[LDA] Co2SiO4 (Fd-3m), -3% biaxial strain in the (001) plane: DOS spin polarization near EF = -98.86 %, maximum atom-resolved spin moment = 2.590 μB [measured: unstrained Co2SiO4 (olivine, Pnma): ordered moment 3.3 μB (for Co, neutron diffraction)]